DFT results

r2SCAN meta-GGA predicts that Ba1 Pd2 Sn1 (space group P6_3/mmc) has a magnetization M of 0.00 μB/atom. r2SCAN meta-GGA gives a (120) slab of B2 Co2 Mo1 W1 (space group Pmn2_1) (remark: on (120), next to Co, Mo and W, at a higher saddle than the lowest, with the bond at 1.21 Å) a r2SCAN transition-state energy for N2 dissociation of 0.24 eV.